Computed values

Within LC-ωPBE-D3(BJ)/SMD//B3LYP-D4, the aqueous cleavage of the Si-O bond of SiH-O at a corner of the cage Si4O6, whose other corners bear H (a cluster model of hydrogen silsesquioxane) by water (3 further explicit waters, in pure water, associative path) (remark: this method missed its lab check; in ωB97M-V/SMD it lies below a neighboring minimum, so is no barrier from that side) is found to have a Gibbs energy of the second transition state relative to the separated reactants (2 H transfers, 25 °C) of 44.1 kJ/mol and a Gibbs energy of the third transition state relative to the separated reactants (Si-O breaks and 2 H transfers, 25 °C) of 48.2 kJ/mol.